## amorphous In-Ga-Zn-O (In:Ga:Zn = 4:1:1), In atom (bonded to 5 O; 2.81 Å from the defect) at an O vacancy holding one H (charge +1; as H on metal; the missing O was bonded to 2 In, 1 Ga and 1 Zn; nearest metals Ga at 2.0 Å, Zn at 2.2 Å, In at 2.4 Å, In at 2.6 Å and In at 2.8 Å)
LAK on r²SCAN geometries results
remark: such values missed their lab check, which had only other elements; a learned potential made the glass
¹¹⁵In C_Q: 327 MHz

## amorphous In-Ga-Zn oxide (In:Ga:Zn = 3:1:1), In atom (bonded to 5 O; 2.69 Å from the defect) at interstitial H (charge -1; as H on metal; nearest metals In at 1.9 Å, In at 2.0 Å, In at 2.7 Å, Zn at 2.9 Å and In at 3.2 Å)
r2SCAN results
remark: such values missed their lab check, which had only other elements; a learned potential made the glass; usually not the lowest form at this charge; includes a lasting rearrangement of the glass
¹¹⁵In C_Q: 216 MHz
quadrupolar asymmetry parameter η_Q: 0.71

## amorphous In-Ga-Zn-O (In:Ga:Zn = 2:1:3), In atom (bonded to 6 O at 2.08 to 2.41 Å), undefected host, quenched structure no. 1
r²SCAN with semicore states results
remark: such values missed their lab check, which had only other elements; a learned potential made the glass
¹¹⁵In C_Q: -269 MHz

## glassy InGaZnO4, In atom (bonded to 6 O; 3.39 Å from the defect) at interstitial H (charge -1; as H on metal; nearest metals Ga at 1.7 Å, Zn at 1.8 Å, Ga at 2.9 Å, Zn at 2.9 Å and Ga at 3.2 Å)
r2SCAN results
remark: such values missed their lab check, which had only other elements; a learned potential made the glass; usually not the lowest form at this charge
¹¹⁵In C_Q: 149 MHz
quadrupolar asymmetry parameter η_Q: 0.49

## glassy In2O3, In atom (bonded to 6 O at 2.09 to 2.27 Å), undefected host, quenched structure no. 4
r2SCAN results
remark: such values missed their lab check, which had only other elements; a learned potential made the glass
¹¹⁵In C_Q: 178 MHz
quadrupolar asymmetry parameter η_Q: 0.06

## amorphous In-Ga-Zn-O (In:Ga:Zn = 4:2:3), In atom (bonded to 5 O and 1 H; to 5 O without the defect; 2.03 Å from the defect) at interstitial H (charge -1; as H on metal; nearest metals In at 1.8 Å, In at 2.0 Å, Ga at 2.1 Å, In at 2.6 Å and In at 3.5 Å)
LAK on r²SCAN geometries results
remark: such values missed their lab check, which had only other elements; a learned potential made the glass; usually not the lowest form at this charge
¹¹⁵In C_Q: 140 MHz

## amorphous In-Ga oxide (In:Ga = 3:1), In atom (bonded to 5 O and 1 H; to 6 O without the defect; 2.05 Å from the defect) at an O vacancy holding one H (charge -1; as H on metal; the missing O was bonded to 3 In and 1 Ga; nearest metals In at 2.1 Å, Ga at 2.2 Å, In at 2.5 Å, In at 2.7 Å and In at 3.7 Å)
HSE06 on r²SCAN geometries results
remark: such values missed their lab check, which had only other elements; a learned potential made the glass; it may ionize in a larger cell; metals trap two of the electrons, and in HSE06 such forms are almost never as stable as charge +1
¹¹⁵In C_Q: 227 MHz

## indium zinc oxide (amorphous, 2 In per 1 Zn), In atom (bonded to 6 O at 2.08 to 2.56 Å), undefected host, quenched structure no. 1
r²SCAN with semicore states results
remark: such values missed their lab check, which had only other elements; a learned potential made the glass; the sign means little, as η is near 1
¹¹⁵In C_Q: 232 MHz